Simulation summary

Sc6GaN7 (Immm) | PBEsol | calculated energy gap between occupied and unoccupied states 0.149 eV
CdNiO2 (R-3m) | PBEsol | unit cell dimension a 3.120 angstrom | c 15.38 angstrom
CuInSnGeO6 (R3) | MACE-MPA-0 (machine-learned potential) | formation enthalpy -1.5 eV/atom
Sb4S3SeTe2, neutral Te vacancy (6-fold site) in a sheet, 20-atom cell | PBE | maximum local spin moment 0.000 μB
ordered W0.5Mo0.5Te2 (P-6m2), In replacing Mo (In_Mo), sublattice concentration 1/4 | PBE (remark: doubtful) | net spin magnetic moment per cell 0.000 μB | maximum local spin moment 0.000 μB
BaCaMoWO8 (I-4) | PBEsol | atomic volume 15 Å^3/atom
ordered Cd0.5Hg0.5Te, film with its surfaces parallel to the (11-20) planes, roughly 7 Å in thickness, corresponding to a {110} face of the cubic parent | HSE06@PBE | calculated band gap Eg 1.6 eV
Co, (110) film, about 9 Å thick | PBEsol | magnetic moment per atom 1.7 μ_B/atom
C14 NbCr2 | PBEsol | mean density of states in a window of roughly ±0.4 eV centred on EF 1.066 states/eV per atom
(11-20) BeZnS2 surface (R3m), 9.0 Å thick | HSE06 | electron affinity (EA) 3.2 eV
(100) TiNiGe2 surface (Pmn2_1), 3.9 Å thick | r2SCAN | mean density of states in a window of roughly ±0.2 eV centred on EF 0.466 states/eV per atom
Si3H, sheet, with Br for the outermost H | r2SCAN | ionization potential (IP) 5.6 eV
La2TiBiO6 (R3), Sn substituting for Ti, 1 in 4 | HSEsol | calculated widest DOS gap near the Fermi level EF 1.684 eV | calculated energy gap between occupied and unoccupied states 1.438 eV | net spin magnetic moment per cell 4 μB | maximum local spin moment 0.116 μB
(11-20) ordered In0.5Ga0.5P surface (P3m1), 8.1 Å thick | PBEsol | electron affinity (EA) 3.8 eV
ordered Zr0.8Ti0.2C (C2/m), neutral Zr vacancy (V_Zr) (site 1 of 2), cell size N_atoms = 30 | PBEsol | mean density of states in a window of roughly ±0.4 eV centred on EF 0.301 states/eV per atom
(100) CoPd surface (Pmmn), 5.3 Å thick | optB88-vdW | mean density of states in a window of roughly ±0.2 eV centred on EF 1.033 states/eV per atom | electron spin polarization in an energy window around EF -73.54 % | maximum local spin moment 2.027 μB
MnFe2 (Fmmm), (001) surface, 17.8 Å film | PBEsol | E_vac − EF 5.0 eV
In2GaAlN4 (Pm), neutral In-on-Ga antisite, 32-atom cell | PBEsol | average displacement of first-nearest-neighbor atoms away from the defect site 0.164 angstrom | maximum host-atom displacement 0.172 angstrom
(001) trirutile MgTa2O6 surface, 13.8 Å thick | PBEsol | electron affinity (EA) 4.8 eV
pyrite-type PtBi2 (Pa-3), (001) surface, 10.1 Å film | PBEsol | specific surface energy 0.6 J/m^2
LiZnN (F-43m), (110) surface, 6.9 Å film | PBEsol | electron affinity (EA) 2.4 eV
YPtGa3 (I-4m2), neutral Pt vacancy (V_Pt), cell size N_atoms = 25 | r2SCAN | average displacement of first-nearest-neighbor atoms away from the defect site -0.137 angstrom | maximum host-atom displacement 0.146 angstrom
(10-10) wurtzite MgTe surface (P6_3mc), 16.0 Å thick | HSE06@PBE | electron affinity (EA) 3.1 eV
(100) ordered Cd0.2Zn0.8Te surface (I-4m2), 8.9 Å thick | PBE | average nearest-neighbour interatomic distance 2.655 angstrom | slab thickness between the outermost nuclei 7.266 angstrom | smallest interatomic separation 2.619 angstrom